Formula; Space group; Case; Method; Result
La4Au2Zn5Ag; Fmm2; -; HSE06; electronic DOS in a window of about ±0.4 eV centered on the Fermi energy 0.648 states/eV per atom
Ga2GeSb2Te7; P-3m1; -; r2SCAN+rVV10; electronic DOS in a window of about ±0.4 eV centered on the Fermi energy 0.295 states/eV per atom
Ca4S6ScY; C2/m; -; r²SCAN; electronic DOS in a window of about ±0.4 eV centered on the Fermi energy 0.336 states/eV per atom
Co3RhO8; R-3m; -; rVV10; "electronic DOS in a window of about ±0.4 eV centered on the Fermi energy 0.895 states/eV per atom; spin polarization near EF -29.96 %; largest local spin magnetic moment μ_spin 0.466 Bohr magnetons"
GeTeSe; P3m1; -; optB88-vdW; electronic DOS in a window of about ±0.4 eV centered on the Fermi energy 0.582 states/eV per atom
AsBi3CdGe2Mg; P1; -; LDA; "electronic DOS in a window of about ±0.4 eV centered on the Fermi energy 0.111 states/eV per atom; mixing enthalpy with respect to I-4 MgCdGe2As4 and I-4 MgCdGe2Bi4 9.818 meV per atom"
CoGaMnTa; F-43m; -; SG4; electronic DOS in a window of about ±0.4 eV centered on the Fermi energy 0.497 states/eV per atom
Au2V5Zr; P-4m2; -; PBEsol; "electronic DOS in a window of about ±0.4 eV centered on the Fermi energy 1.304 states/eV per atom; modulus of rigidity (Hill average) 65.95 GPa; Hill-averaged Young's modulus 176.6 GPa; highest phonon frequency at q = 0 for the cell used in the calculation 289.2 1/cm; mixing enthalpy with respect to Pm-3n V3Au and Pm-3n Zr3Au 65.77 meV per atom; isotropic Poisson ratio (VRH) 0.339"
In4Au4BiSb3; P-43m; on the lattice of In4Ni4BiSb3; revTPSS; electronic DOS in a window of about ±0.4 eV centered on the Fermi energy 0.446 states/eV per atom
Au4Hg2La5Y; I4mm; -; r2SCAN+SOC; electronic DOS in a window of about ±0.4 eV centered on the Fermi energy 0.823 states/eV per atom
C2GaMo2Ti; P6_3/mmc; -; LDA; electronic DOS in a window of about ±0.4 eV centered on the Fermi energy 0.426 states/eV per atom
OPb4S7; P1; -; PBEsol; electronic DOS in a window of about ±0.4 eV centered on the Fermi energy 0.361 states/eV per atom